DFT results

Within PBEsol, Zr8MnNi (C2/m) (2 + 2 superlattice) is found to have an electronic density of states near the Fermi level (within about 0.4 eV) of 1.123 states/eV per atom.
Within SCAN, TaIrRhZn (I-4m2) is found to have an electronic density of states near the Fermi level (within about 0.4 eV) of 0.279 states/eV per atom.